Relaxed structures from a DFT study of these cases:
- an O vacancy with added NH near the interface of amorphous HfO2 on amorphous In2O3
- an O vacancy near the interface of amorphous HfO2 on amorphous In2O3

They can include metastable forms and reference structures, such as a clean host or a free molecule. Learned potentials proposed many of the starting structures, and made any amorphous part.

A periodic cell (HHf40In52NO157, charge +4), relaxed in r2SCAN:
251
Lattice="11 0 0 0 11 0 0 0 26.2338" pbc="T T T"
O 10.953 9.533 0.034
O 7.829 3.872 0.126
O 9.545 7.189 0.138
Hf 5.67 5.437 0.34
O 5.837 9.574 0.286
O 0.08 4.627 0.363
In 1.887 5.743 0.513
O 3.976 6.44 0.523
O 1.104 0.848 0.638
In 9.866 0.276 0.669
O 7.707 1.042 0.875
O 2.744 3.706 1.036
O 2.869 9.639 1.18
In 5.741 0.38 1.42
In 4.427 8.277 1.437
In 0.767 2.965 1.458
O 8.636 9.383 1.488
O 3.828 1.288 1.574
O 6.519 7.278 1.561
In 10.682 8.316 1.843
O 9.922 2.041 1.971
O 5.626 4.598 2.126
O 1.462 7.194 2.055
In 7.93 2.879 2.208
In 2.135 0.149 2.479
In 4.206 3.068 2.73
O 6.091 2.016 2.763
O 0.952 4.695 2.943
O 0.194 10.16 3.043
O 8.205 4.707 3.242
In 7.512 9.168 3.196
O 5.617 10.127 3.211
O 1.382 1.945 3.336
O 4.327 7.388 3.398
In 6.339 6.024 3.469
In 10.147 5.377 3.662
In 2.378 6.398 3.723
O 9.937 7.486 3.674
In 10.313 1.467 3.99
O 8.268 1.972 4.198
O 3.516 4.498 4.176
O 7.075 7.646 4.458
O 2.686 10.534 4.509
In 6.346 0.89 4.647
O 4.334 1.968 4.7
In 1.619 3.576 4.679
In 4.263 9.008 4.811
O 7.92 10.355 4.905
O 10.436 3.454 4.957
In 0.782 9.537 4.987
O 2.26 8.018 5.188
In 8.167 3.701 5.421
O 6.351 5.025 5.427
O 1.295 5.592 5.52
In 8.859 7.594 5.569
O 10.744 0.45 5.727
O 9.202 5.57 5.718
In 4.797 3.649 5.866
O 5.11 10.625 6.15
In 3.218 0.823 6.156
O 6.701 2.386 6.316
O 10.345 8.858 6.449
O 1.882 2.551 6.483
O 4.592 7.862 6.634
In 8.994 10.558 6.644
In 10.791 4.833 6.849
In 2.643 6.693 6.886
O 4.133 5.139 7.233
In 5.973 6.286 7.182
O 7.541 7.87 7.172
In 0.343 1.589 7.556
O 4.234 2.25 7.552
O 1.899 10.872 7.633
O 9.81 3.126 7.687
In 5.711 9.319 7.818
In 6.058 1.386 8.04
O 1.516 4.962 8.1
O 7.426 10.738 8.122
O 10.132 0.081 8.403
O 1.587 7.663 8.385
In 2.948 3.574 8.527
O 9.838 5.977 8.541
In 0.443 9.355 8.489
O 7.212 5.111 8.63
In 8.184 7.214 9.075
O 5.949 7.648 9.097
O 4.725 10.84 9.082
O 1.519 2.096 9.398
In 9.082 4.047 9.42
In 0.698 6.152 9.547
In 2.705 0.305 9.621
O 9.64 8.75 9.605
O 6.482 2.141 9.942
In 8.681 10.814 9.978
O 4.073 4.223 10.113
In 6.097 4.244 10.184
O 1.413 9.875 10.404
O 10.805 4.483 10.559
O 9.388 1.774 10.696
In 5.469 0.618 11.033
O 6.697 9.954 10.988
In 5.632 7.795 11.11
In 0.391 2.559 11.153
O 3.566 7.313 11.243
O 7.934 7.33 11.237
O 7.977 4.238 11.269
O 0.696 6.988 11.425
O 3.521 1.045 11.471
In 9.889 8.141 11.642
O 5.793 5.691 11.745
In 3.723 5.327 11.914
In 2.08 8.586 11.889
O 2.055 4.082 11.982
O 9.143 10.152 11.99
In 8.383 2.551 12.437
In 0.311 5.25 12.698
In 7.698 5.799 12.769
O 6.46 1.347 12.865
O 0.892 1.374 12.882
O 10.283 3.51 13.001
In 7.38 9.569 13.027
In 2.875 2.328 13.088
H 5.405 2.67 13.068
O 4.729 3.38 13.235
O 5.835 8.223 13.153
O 0.271 8.949 13.202
O 9.602 6.675 13.272
In 10.388 10.85 13.487
O 3.172 9.06 13.616
N 6.294 0.247 13.799
O 9.185 1.495 14.084
O 7.288 3.639 14.118
O 4.079 5.922 14.156
O 1.629 3.748 14.463
O 0.93 6.315 14.467
O 3.464 1.117 14.738
Hf 0.108 2.539 14.722
O 6.871 6.103 14.689
O 8.91 9.275 14.712
Hf 4.557 8.076 14.753
Hf 5.489 4.455 14.919
Hf 10.567 7.734 14.876
In 2.193 10.426 14.851
O 6.844 0.587 15.105
O 0.412 0.445 15.275
Hf 2.461 5.414 15.509
Hf 7.989 2.404 15.662
O 9.701 3.697 15.697
O 1.051 8.777 15.74
O 6.263 8.549 15.84
O 3.686 3.879 15.981
Hf 4.87 0.675 16.147
O 3.891 9.775 16.105
O 3.33 7.194 16.241
O 5.971 2.76 16.268
O 9.329 6.642 16.28
Hf 8.208 10.149 16.435
Hf 7.229 6.95 16.504
O 9.053 0.966 16.643
O 0.857 2.413 16.706
O 5.729 5.514 16.762
Hf 9.445 4.809 17.336
Hf 2.299 8.543 17.342
O 1.738 5.047 17.358
O 10.023 9.846 17.396
O 6.452 10.867 17.44
Hf 0.061 0.702 17.528
O 8.07 3.352 17.551
O 3.729 1.199 17.676
Hf 2.571 3.084 17.653
O 7.966 8.603 17.847
O 1.651 10.437 17.809
Hf 6.244 4.09 18.035
O 0.728 7.449 18.097
O 7.709 5.735 18.25
O 4.396 3.55 18.547
O 10.613 4.475 18.847
Hf 10.127 8.509 18.94
O 1.446 1.607 19.024
Hf 6.422 9.624 18.99
O 10.008 1.553 19.113
O 3.157 8.97 19.195
O 5.806 7.751 19.261
Hf 2.897 0.147 19.396
Hf 1.256 5.796 19.367
O 2.086 3.847 19.624
O 3.228 6.104 19.65
O 9.111 7.14 19.963
O 4.958 10.615 19.992
O 6.186 4.493 20.098
Hf 0.218 2.935 20.185
Hf 7.182 6.437 20.237
O 10.516 9.954 20.207
O 7.737 10.046 20.358
Hf 4.046 3.776 20.511
Hf 4.048 7.605 20.498
Hf 8.946 0.671 20.552
O 0.544 7.467 20.558
O 7.15 1.719 20.661
O 3.658 1.763 20.656
O 0.322 4.946 21.21
O 1.911 10.799 21.232
O 9.505 2.575 21.404
O 8.376 5.192 21.421
Hf 5.435 0.886 21.511
O 5.515 6.661 21.536
Hf 0.925 9.108 21.729
Hf 7.413 3.476 21.843
Hf 9.957 6.51 21.861
O 1.033 2.506 22.047
O 3.155 4.743 22.039
O 7.703 7.727 21.957
O 2.824 8.05 22.024
O 5.283 2.93 22.117
O 9.32 0.158 22.44
O 10.089 8.528 22.562
O 4.115 0.015 22.76
Hf 2.34 1.083 22.938
Hf 8.127 9.504 22.892
O 6.577 10.87 22.934
Hf 1.288 4.462 23.096
O 0.671 6.501 23.244
O 6.49 4.699 23.292
Hf 10.128 1.874 23.412
Hf 6.617 6.702 23.402
O 7.981 2.51 23.484
Hf 4.432 4.386 23.646
O 9.139 6.436 23.827
O 1.245 9.14 23.779
O 0.708 0.7 23.95
O 2.922 2.85 23.873
O 10.577 3.813 23.965
O 4.66 6.413 23.991
Hf 2.721 7.333 23.999
O 6.5 8.664 24.183
Hf 5.102 10.313 24.449
O 2.531 5.266 24.551
Hf 10.558 7.996 24.652
O 8.844 9.244 24.764
O 3.158 0.429 24.948
O 3.643 8.919 24.864
O 9.328 1.391 25.212
O 5.657 1.087 25.382
Hf 7.423 2.143 25.372
O 5.06 3.792 25.527
In 9.404 5.098 25.495
O 7.052 6.426 25.45
O 1.405 7.517 25.591
Hf 1.879 10.026 25.662
In 3.505 2.251 25.91
Hf 7.577 8.284 26.182

A periodic cell (HHf40In52NO157, charge +6), relaxed in r2SCAN:
251
Lattice="11 0 0 0 11 0 0 0 26.2338" pbc="T T T"
O 7.818 3.869 0.121
O 9.55 7.178 0.149
O 10.963 9.534 0.052
O 0.082 4.619 0.34
Hf 5.651 5.422 0.321
O 5.833 9.57 0.291
In 1.875 5.742 0.548
O 3.965 6.438 0.527
In 9.852 0.272 0.649
O 1.123 0.853 0.621
O 7.703 1.038 0.859
O 2.744 3.708 1.039
O 2.872 9.645 1.188
In 5.744 0.378 1.409
In 0.764 2.962 1.44
In 4.423 8.277 1.424
O 8.645 9.385 1.497
O 3.838 1.291 1.562
O 6.524 7.293 1.575
O 9.926 2.034 1.945
In 10.687 8.341 1.861
O 5.634 4.605 2.113
O 1.458 7.213 2.073
In 7.939 2.883 2.184
In 2.147 0.163 2.474
O 6.101 2.027 2.743
In 4.218 3.078 2.71
O 0.959 4.707 2.921
O 0.197 10.191 3.059
O 8.225 4.712 3.229
In 7.512 9.17 3.196
O 5.63 10.148 3.22
O 1.385 1.955 3.326
In 6.355 6.041 3.439
O 4.338 7.401 3.393
In 10.162 5.4 3.639
In 2.399 6.416 3.721
O 9.94 7.504 3.679
In 10.326 1.458 3.96
O 8.286 1.968 4.173
O 3.527 4.508 4.164
O 7.073 7.652 4.469
O 2.705 10.548 4.499
In 6.365 0.901 4.617
O 4.353 1.978 4.683
In 1.629 3.588 4.653
In 4.285 9.026 4.793
O 10.448 3.468 4.95
O 7.932 10.353 4.907
In 0.808 9.555 4.988
O 2.288 8.039 5.194
In 8.189 3.72 5.362
O 6.366 5.034 5.389
O 1.319 5.608 5.505
In 8.872 7.621 5.557
O 10.757 0.475 5.723
O 9.207 5.594 5.718
In 4.811 3.665 5.832
In 3.241 0.838 6.13
O 5.133 10.648 6.137
O 6.728 2.424 6.287
O 1.917 2.576 6.472
O 10.359 8.881 6.453
O 4.624 7.874 6.637
In 9.012 10.595 6.628
In 10.809 4.853 6.814
In 2.673 6.706 6.869
In 6.016 6.304 7.096
O 4.172 5.153 7.224
O 7.54 7.904 7.163
In 0.359 1.614 7.518
O 4.266 2.252 7.543
O 1.899 10.873 7.591
O 9.843 3.155 7.691
In 5.755 9.341 7.769
In 6.102 1.418 7.99
O 1.529 4.971 8.079
O 7.449 10.78 8.11
O 10.159 0.107 8.404
O 1.63 7.686 8.374
In 0.445 9.354 8.439
In 2.972 3.587 8.477
O 7.233 5.203 8.623
O 9.849 6.029 8.557
O 4.712 10.822 9.039
In 8.188 7.284 9.072
O 6.026 7.763 9.165
O 1.549 2.105 9.361
In 9.127 4.111 9.388
In 0.736 6.175 9.515
In 2.682 0.289 9.559
O 9.655 8.757 9.593
O 6.486 2.185 9.943
In 8.729 10.892 9.97
O 4.087 4.22 10.094
In 6.111 4.292 10.118
O 1.408 9.87 10.39
O 10.837 4.513 10.563
O 9.43 1.843 10.698
In 5.422 0.627 10.883
O 6.869 10.231 11.015
In 0.467 2.587 11.111
In 5.539 7.745 11.121
O 8.013 4.328 11.232
O 3.527 7.251 11.272
O 3.512 1.029 11.43
O 0.774 6.999 11.398
O 7.912 7.558 11.386
In 10.033 8.174 11.599
O 5.814 5.699 11.733
In 3.724 5.263 11.91
In 2.119 8.623 11.886
O 2.057 4.019 11.983
O 9.278 10.164 11.955
In 8.535 2.685 12.418
In 0.371 5.273 12.657
In 7.746 5.871 12.708
H 5.406 3.006 12.829
In 7.545 9.339 12.821
O 0.883 1.39 12.879
O 10.335 3.566 13.049
In 2.874 2.25 13.088
O 4.626 3.481 13.144
O 5.769 8.376 13.115
O 5.733 0.92 13.213
O 9.682 6.667 13.203
O 0.351 8.958 13.228
In 10.426 10.857 13.489
O 3.182 9.089 13.621
O 7.124 3.272 13.983
O 9.183 1.502 14.051
O 4.146 5.925 14.204
N 6.008 0.497 14.317
O 1.013 6.286 14.436
O 7.12 10.875 14.421
O 1.687 3.705 14.488
Hf 0.151 2.545 14.728
O 7.014 5.851 14.657
O 8.966 9.112 14.664
O 3.386 1.082 14.781
Hf 4.502 8.041 14.77
Hf 5.482 4.359 14.919
Hf 10.614 7.674 14.867
In 2.143 10.362 14.889
O 0.391 0.442 15.297
Hf 2.498 5.382 15.534
Hf 8.066 2.409 15.677
O 9.665 3.689 15.677
O 6.224 8.364 15.774
O 1.037 8.741 15.788
O 3.73 3.829 15.98
O 6.005 2.579 16.247
O 3.849 9.762 16.166
Hf 4.7 0.725 16.29
O 9.377 6.575 16.259
O 3.305 7.181 16.273
Hf 8.229 9.994 16.359
Hf 7.262 6.838 16.457
O 8.945 0.867 16.555
O 0.784 2.422 16.739
O 5.764 5.413 16.727
O 6.393 10.786 17.149
Hf 9.452 4.793 17.366
O 1.73 5.034 17.361
Hf 2.284 8.521 17.408
O 9.984 9.823 17.415
Hf 0.026 0.678 17.55
O 8.072 3.323 17.556
Hf 2.487 3.094 17.732
O 7.902 8.507 17.739
O 3.592 1.229 17.77
O 1.6 10.414 17.861
Hf 6.246 4.043 18.078
O 0.709 7.44 18.146
O 7.715 5.705 18.243
O 4.375 3.535 18.546
Hf 6.329 9.619 18.828
O 10.611 4.478 18.871
Hf 10.113 8.519 18.991
O 1.376 1.606 19.051
O 9.943 1.557 19.078
O 3.152 8.973 19.246
O 5.782 7.768 19.285
Hf 1.232 5.805 19.425
Hf 2.831 0.133 19.473
O 2.06 3.846 19.655
O 3.209 6.106 19.653
O 4.966 10.692 19.883
O 9.102 7.132 19.97
O 7.77 10.064 20.017
O 6.171 4.503 20.085
Hf 0.168 2.932 20.22
Hf 7.172 6.464 20.243
O 10.53 9.958 20.236
Hf 8.895 0.656 20.514
Hf 4.027 3.777 20.527
Hf 4.042 7.582 20.542
O 7.119 1.721 20.638
O 0.526 7.461 20.602
O 3.601 1.763 20.686
O 0.298 4.943 21.233
O 1.882 10.791 21.27
O 9.467 2.58 21.388
O 8.336 5.21 21.442
Hf 5.408 0.884 21.486
O 5.517 6.638 21.553
Hf 0.914 9.095 21.779
Hf 7.394 3.47 21.85
Hf 9.934 6.504 21.897
O 7.684 7.767 21.947
O 3.136 4.746 22.043
O 0.997 2.5 22.061
O 5.266 2.93 22.099
O 2.812 8.03 22.055
O 9.272 0.145 22.405
O 10.082 8.523 22.6
O 4.099 10.997 22.736
O 6.556 10.798 22.838
Hf 2.329 1.086 22.956
Hf 8.144 9.489 22.961
Hf 1.266 4.453 23.13
O 6.483 4.677 23.312
O 0.626 6.481 23.29
Hf 10.105 1.858 23.395
Hf 6.65 6.681 23.414
O 7.95 2.466 23.461
Hf 4.419 4.388 23.655
O 9.073 6.444 23.832
O 1.248 9.124 23.812
O 0.683 0.679 23.935
O 2.89 2.86 23.878
O 10.533 3.805 23.954
O 4.68 6.402 24.019
Hf 2.73 7.325 24.04
O 6.52 8.651 24.212
Hf 5.103 10.296 24.424
O 2.533 5.263 24.558
Hf 10.564 7.986 24.694
O 8.858 9.261 24.815
O 3.156 0.431 24.927
O 3.652 8.916 24.883
O 9.316 1.386 25.195
O 5.672 1.056 25.334
Hf 7.41 2.139 25.363
O 5.049 3.765 25.525
In 9.387 5.094 25.503
O 7.049 6.416 25.47
O 1.409 7.507 25.618
Hf 1.884 10.035 25.677
In 3.478 2.246 25.911
Hf 7.568 8.277 26.205

A periodic cell (HHf40In52NO157, charge +6), relaxed in r2SCAN:
251
Lattice="11 0 0 0 11 0 0 0 26.2338" pbc="T T T"
O 10.956 9.531 0.045
O 7.819 3.867 0.12
O 9.544 7.179 0.147
O 0.08 4.617 0.347
Hf 5.661 5.421 0.332
O 5.83 9.567 0.293
In 1.877 5.738 0.539
O 3.968 6.429 0.525
O 1.118 0.846 0.622
In 9.855 0.273 0.652
O 7.705 1.035 0.859
O 2.747 3.703 1.034
O 2.869 9.642 1.182
In 5.746 0.372 1.416
In 0.769 2.957 1.441
In 4.419 8.27 1.421
O 8.642 9.38 1.497
O 3.839 1.285 1.566
O 6.524 7.278 1.567
In 10.689 8.334 1.857
O 9.928 2.032 1.95
O 5.64 4.596 2.12
O 1.464 7.209 2.066
In 7.941 2.879 2.19
In 2.147 0.156 2.474
O 6.105 2.019 2.748
In 4.221 3.07 2.714
O 0.969 4.705 2.923
O 0.199 10.184 3.058
O 8.228 4.708 3.232
In 7.52 9.171 3.204
O 5.636 10.144 3.227
O 1.389 1.949 3.325
In 6.358 6.035 3.446
O 4.342 7.397 3.39
In 10.166 5.392 3.637
In 2.402 6.41 3.718
O 9.952 7.497 3.682
In 10.329 1.456 3.967
O 8.288 1.967 4.18
O 3.536 4.501 4.165
O 7.085 7.646 4.468
O 2.707 10.545 4.503
In 6.369 0.898 4.628
O 4.359 1.972 4.69
In 1.639 3.581 4.654
In 4.286 9.023 4.792
O 10.457 3.464 4.946
O 7.935 10.352 4.917
In 0.808 9.548 4.988
O 2.288 8.034 5.19
In 8.193 3.714 5.374
O 6.372 5.029 5.399
O 1.332 5.602 5.506
In 8.881 7.61 5.563
O 10.761 0.468 5.726
O 9.217 5.585 5.72
In 4.82 3.658 5.839
In 3.247 0.831 6.138
O 5.139 10.639 6.146
O 6.737 2.41 6.303
O 1.921 2.572 6.477
O 10.367 8.874 6.46
O 4.625 7.866 6.628
In 9.016 10.582 6.638
In 10.825 4.845 6.809
In 2.677 6.707 6.87
In 6.016 6.298 7.115
O 4.171 5.146 7.227
O 7.553 7.901 7.167
In 0.369 1.6 7.525
O 4.272 2.245 7.546
O 1.907 10.872 7.606
O 9.859 3.149 7.684
In 5.755 9.325 7.774
In 6.101 1.405 8.011
O 1.534 4.975 8.084
O 7.452 10.762 8.136
O 10.16 0.096 8.408
O 1.633 7.689 8.379
In 2.979 3.587 8.474
In 0.45 9.356 8.453
O 7.237 5.166 8.611
O 9.852 6.038 8.553
O 4.719 10.812 9.045
In 8.182 7.268 9.082
O 6.008 7.698 9.13
O 1.57 2.099 9.368
In 9.132 4.12 9.365
In 0.736 6.18 9.517
In 2.701 0.289 9.576
O 9.641 8.761 9.616
O 6.498 2.134 9.97
In 8.717 10.859 9.976
O 4.095 4.186 10.102
In 6.118 4.262 10.121
O 1.412 9.881 10.406
O 10.841 4.509 10.554
O 9.456 1.808 10.691
In 5.444 0.561 10.92
O 6.757 10.027 11.012
In 0.481 2.588 11.106
In 5.559 7.757 11.105
O 8.02 4.333 11.201
O 3.531 7.263 11.236
O 0.743 7.006 11.402
O 7.898 7.498 11.403
O 3.551 1.012 11.468
In 9.974 8.158 11.62
O 5.81 5.684 11.726
In 3.735 5.279 11.896
In 2.111 8.608 11.886
O 2.07 4.043 11.985
O 9.178 10.177 11.992
In 8.55 2.713 12.367
In 0.358 5.285 12.65
H 5.453 2.971 12.824
In 7.705 5.809 12.782
O 6.599 1.255 12.908
O 0.916 1.386 12.864
In 7.484 9.287 12.885
O 10.366 3.555 13.027
In 2.903 2.277 13.084
O 5.732 8.295 13.139
O 4.694 3.447 13.185
O 9.644 6.652 13.236
O 0.294 8.948 13.21
In 10.441 10.873 13.444
O 3.156 9.04 13.643
O 9.194 1.532 14.001
O 7.286 3.672 14.018
N 6.847 1.013 14.103
O 4.095 5.92 14.186
O 1.718 3.682 14.479
O 0.957 6.277 14.46
O 6.676 10.809 14.469
O 3.599 1.018 14.657
Hf 0.16 2.55 14.72
O 6.852 6.104 14.685
O 8.891 9.165 14.664
Hf 4.53 8.051 14.793
Hf 5.473 4.459 14.926
Hf 10.584 7.694 14.868
In 2.191 10.393 14.877
O 0.422 0.448 15.258
Hf 2.472 5.397 15.528
Hf 8.04 2.474 15.608
O 9.716 3.709 15.681
O 1.029 8.759 15.763
O 6.214 8.475 15.887
O 3.72 3.867 16.002
O 5.987 2.596 16.178
O 3.841 9.764 16.172
Hf 4.765 0.723 16.285
O 9.328 6.612 16.267
O 3.304 7.173 16.276
Hf 8.204 10.031 16.387
O 8.927 0.898 16.471
Hf 7.227 6.899 16.522
O 0.822 2.408 16.717
O 5.753 5.433 16.769
O 6.421 10.847 17.245
Hf 9.447 4.812 17.351
O 1.706 5.034 17.354
Hf 2.274 8.531 17.384
O 9.974 9.857 17.398
Hf 0.029 0.693 17.537
O 8.056 3.345 17.506
O 3.596 1.206 17.695
Hf 2.505 3.113 17.709
O 7.94 8.552 17.812
O 1.584 10.419 17.858
Hf 6.249 4.048 18.09
O 0.693 7.44 18.12
O 7.713 5.708 18.268
O 4.392 3.486 18.549
O 10.601 4.475 18.858
Hf 6.338 9.626 18.879
O 1.385 1.612 19.037
Hf 10.101 8.518 18.968
O 9.939 1.555 19.061
O 3.135 8.973 19.229
O 5.779 7.763 19.263
Hf 1.224 5.808 19.411
Hf 2.823 0.131 19.464
O 2.064 3.851 19.64
O 3.202 6.109 19.635
O 4.938 10.683 19.894
O 9.097 7.144 19.973
O 6.154 4.509 20.092
Hf 0.172 2.934 20.206
O 10.495 9.962 20.219
O 7.709 10.066 20.153
Hf 7.168 6.465 20.253
Hf 8.901 0.657 20.521
Hf 4.024 3.764 20.526
Hf 4.029 7.587 20.523
O 7.118 1.731 20.632
O 0.521 7.467 20.582
O 3.597 1.756 20.681
O 0.298 4.943 21.218
O 1.87 10.79 21.252
O 9.475 2.569 21.383
O 8.344 5.198 21.424
Hf 5.413 0.879 21.489
O 5.506 6.664 21.544
Hf 7.391 3.471 21.849
Hf 0.904 9.094 21.768
Hf 9.931 6.505 21.889
O 1.004 2.504 22.048
O 3.139 4.747 22.034
O 7.688 7.749 21.957
O 2.802 8.035 22.039
O 5.262 2.919 22.101
O 9.276 0.15 22.412
O 10.075 8.524 22.589
O 4.095 10.992 22.732
Hf 2.331 1.088 22.947
Hf 8.131 9.494 22.944
O 6.555 10.827 22.868
Hf 1.268 4.456 23.116
O 6.469 4.69 23.29
O 0.636 6.488 23.266
Hf 10.108 1.861 23.397
Hf 6.624 6.693 23.416
O 7.957 2.487 23.467
Hf 4.412 4.391 23.654
O 9.092 6.436 23.832
O 1.24 9.126 23.802
O 0.687 0.684 23.93
O 2.894 2.858 23.873
O 10.544 3.806 23.952
O 4.662 6.41 24.004
Hf 2.717 7.329 24.025
O 6.506 8.66 24.202
Hf 5.094 10.302 24.43
O 2.527 5.263 24.55
Hf 10.555 7.986 24.685
O 8.848 9.254 24.8
O 3.152 0.432 24.925
O 3.642 8.917 24.876
O 9.317 1.384 25.194
O 5.661 1.065 25.349
Hf 7.411 2.137 25.365
O 5.054 3.773 25.52
In 9.391 5.092 25.501
O 7.044 6.419 25.46
O 1.401 7.503 25.608
Hf 1.878 10.034 25.672
In 3.493 2.243 25.91
Hf 7.567 8.277 26.204

A periodic cell (HHf40In52NO157, charge +5, net moment 1 μB), relaxed in r2SCAN:
251
Lattice="11 0 0 0 11 0 0 0 26.2338" pbc="T T T"
O 10.956 9.53 0.035
O 7.823 3.869 0.118
O 9.545 7.18 0.139
O 0.084 4.618 0.348
Hf 5.675 5.419 0.336
O 5.833 9.564 0.29
In 1.887 5.736 0.521
O 3.979 6.424 0.52
O 1.117 0.846 0.622
In 9.863 0.274 0.652
O 7.711 1.038 0.86
O 2.752 3.701 1.03
O 2.873 9.638 1.173
In 5.752 0.37 1.418
In 0.774 2.959 1.443
In 4.423 8.265 1.417
O 8.643 9.382 1.489
O 3.842 1.284 1.567
O 6.53 7.268 1.56
In 10.694 8.327 1.846
O 9.93 2.035 1.955
O 5.645 4.592 2.125
O 1.471 7.202 2.054
In 7.94 2.88 2.197
In 2.15 0.152 2.471
In 4.225 3.065 2.72
O 6.109 2.013 2.752
O 0.967 4.702 2.925
O 0.21 10.171 3.047
O 8.225 4.707 3.234
In 7.532 9.167 3.202
O 5.646 10.14 3.228
O 1.396 1.949 3.324
O 4.344 7.396 3.386
In 6.363 6.027 3.457
In 10.163 5.388 3.641
In 2.402 6.409 3.714
O 9.94 7.495 3.669
In 10.331 1.466 3.972
O 8.288 1.974 4.189
O 3.539 4.5 4.165
O 7.086 7.647 4.466
O 2.717 10.547 4.501
In 6.376 0.896 4.642
O 4.371 1.973 4.698
In 1.64 3.584 4.656
In 4.294 9.02 4.795
O 10.46 3.461 4.948
O 7.946 10.354 4.915
In 0.814 9.554 4.986
O 2.287 8.033 5.181
In 8.198 3.707 5.407
O 6.379 5.027 5.418
O 1.33 5.604 5.504
In 8.881 7.608 5.567
O 10.769 0.465 5.718
O 9.224 5.583 5.709
In 4.826 3.656 5.854
In 3.259 0.831 6.146
O 5.149 10.634 6.156
O 6.744 2.389 6.324
O 1.929 2.575 6.471
O 10.374 8.871 6.452
O 4.62 7.868 6.62
In 9.022 10.573 6.641
In 10.825 4.857 6.821
In 2.676 6.709 6.87
O 4.162 5.148 7.225
In 6.004 6.299 7.156
O 7.562 7.903 7.171
In 0.378 1.616 7.52
O 4.275 2.257 7.553
O 1.927 10.883 7.609
O 9.849 3.155 7.676
In 5.739 9.32 7.804
In 6.097 1.398 8.046
O 1.538 4.985 8.088
O 7.469 10.751 8.169
O 10.184 0.105 8.38
O 1.636 7.689 8.379
In 2.979 3.596 8.491
O 9.857 6.036 8.528
In 0.472 9.366 8.463
O 7.236 5.125 8.607
In 8.188 7.257 9.082
O 5.968 7.653 9.099
O 4.741 10.842 9.063
O 1.56 2.114 9.37
In 9.119 4.119 9.374
In 0.725 6.188 9.523
In 2.718 0.317 9.587
O 9.657 8.792 9.613
O 6.506 2.117 9.994
In 8.771 10.858 9.957
O 4.102 4.199 10.106
In 6.124 4.255 10.152
O 1.428 9.899 10.395
O 10.834 4.514 10.537
O 9.46 1.784 10.688
In 5.452 0.578 10.996
In 0.458 2.596 11.119
In 5.615 7.804 11.118
O 6.579 9.88 11.073
O 8.012 4.288 11.22
O 3.562 7.304 11.247
O 7.933 7.368 11.259
O 0.7 7.022 11.404
O 3.538 1.049 11.466
In 9.891 8.16 11.642
O 5.806 5.693 11.732
In 3.737 5.315 11.893
In 2.091 8.605 11.877
O 2.067 4.081 11.973
O 9.09 10.181 11.993
In 8.482 2.631 12.377
In 0.328 5.287 12.655
In 7.689 5.814 12.778
O 6.716 1.169 12.853
O 0.908 1.381 12.863
H 5.45 2.902 12.882
O 10.338 3.541 12.987
In 7.362 9.53 13.02
In 2.888 2.31 13.082
O 4.705 3.432 13.199
O 5.83 8.197 13.207
O 0.267 8.967 13.188
O 9.612 6.667 13.258
In 10.402 10.871 13.448
O 3.177 9.05 13.618
O 9.222 1.537 14.038
O 7.272 3.677 14.025
N 6.65 1.109 14.182
O 4.094 5.917 14.183
O 1.688 3.706 14.457
O 0.941 6.296 14.453
O 6.558 10.823 14.615
O 3.555 1.039 14.658
Hf 0.136 2.547 14.703
O 6.875 6.082 14.718
O 8.9 9.205 14.678
Hf 4.538 8.058 14.792
In 2.185 10.402 14.845
Hf 5.477 4.459 14.932
Hf 10.562 7.713 14.87
O 0.416 0.447 15.258
Hf 2.459 5.4 15.51
Hf 8.022 2.465 15.595
O 9.706 3.719 15.658
O 1.033 8.768 15.74
O 6.204 8.472 15.935
O 3.699 3.862 15.991
O 3.839 9.765 16.147
Hf 4.807 0.708 16.217
O 5.99 2.662 16.256
O 9.335 6.633 16.283
O 3.303 7.172 16.263
Hf 8.184 10.058 16.397
O 8.923 0.909 16.507
Hf 7.22 6.897 16.537
O 0.82 2.416 16.703
O 5.733 5.444 16.786
Hf 9.458 4.809 17.334
O 1.707 5.034 17.346
O 6.423 10.861 17.313
Hf 2.278 8.54 17.356
O 9.982 9.856 17.383
Hf 0.03 0.693 17.514
O 8.082 3.348 17.506
O 3.635 1.193 17.663
Hf 2.525 3.1 17.679
O 7.957 8.571 17.841
O 1.589 10.422 17.844
Hf 6.255 4.033 18.066
O 0.701 7.442 18.104
O 7.718 5.701 18.267
O 4.391 3.493 18.546
O 10.604 4.47 18.852
Hf 10.1 8.511 18.94
Hf 6.357 9.622 18.91
O 1.402 1.611 19.018
O 9.956 1.547 19.065
O 3.141 8.969 19.205
O 5.788 7.751 19.256
Hf 2.842 0.134 19.43
Hf 1.233 5.801 19.386
O 2.069 3.847 19.627
O 3.209 6.101 19.634
O 4.935 10.658 19.921
O 9.1 7.139 19.968
O 6.164 4.49 20.094
Hf 0.185 2.929 20.187
Hf 7.171 6.446 20.241
O 10.486 9.951 20.206
O 7.694 10.062 20.233
Hf 8.913 0.654 20.521
Hf 4.03 3.762 20.514
Hf 4.033 7.59 20.503
O 7.125 1.726 20.634
O 0.529 7.462 20.567
O 3.612 1.753 20.671
O 0.305 4.94 21.21
O 1.877 10.791 21.232
O 9.485 2.563 21.38
O 8.355 5.191 21.42
Hf 5.419 0.875 21.489
O 5.505 6.659 21.533
Hf 0.906 9.095 21.744
Hf 7.394 3.469 21.84
Hf 9.94 6.502 21.871
O 1.013 2.502 22.04
O 3.143 4.741 22.031
O 7.688 7.737 21.954
O 2.808 8.041 22.023
O 5.266 2.915 22.105
O 9.288 0.149 22.414
O 10.078 8.522 22.573
O 4.099 10.993 22.735
Hf 2.334 1.084 22.934
Hf 8.126 9.494 22.919
O 6.56 10.842 22.891
Hf 1.274 4.454 23.1
O 6.472 4.692 23.283
O 0.653 6.49 23.25
Hf 10.115 1.862 23.392
Hf 6.612 6.695 23.404
O 7.965 2.495 23.468
Hf 4.417 4.386 23.647
O 9.117 6.433 23.826
O 1.24 9.128 23.785
O 0.695 0.687 23.927
O 2.903 2.85 23.869
O 10.556 3.804 23.951
O 4.654 6.411 23.986
Hf 2.715 7.328 24.004
O 6.501 8.66 24.191
Hf 5.095 10.305 24.432
O 2.527 5.26 24.545
Hf 10.556 7.986 24.665
O 8.845 9.246 24.779
O 3.155 0.428 24.927
O 3.64 8.914 24.864
O 9.322 1.383 25.192
O 5.661 1.069 25.36
Hf 7.417 2.137 25.363
O 7.046 6.419 25.447
O 5.059 3.777 25.518
In 9.4 5.09 25.492
O 1.403 7.506 25.595
Hf 1.88 10.027 25.661
In 3.501 2.241 25.906
Hf 7.573 8.274 26.192
